DFT results

[r²SCAN] Ca₄Ir₃O₁₀ [#14]: theoretical density = 7.02 g cm⁻³, energy relative to competing phases = 124 meV per atom, E_coh per atom = 5.36 eV atom⁻¹, DOS at EF = 0.31 per eV per atom
[r²SCAN] Heusler Ni₂MnGe(110) slab (remark: on (110), N next to Mn and Ni, H to Ni): adsorption energy ΔE_ads of NH₃ dissociated into neighboring fragments, calculated with r2SCAN = -1.13 eV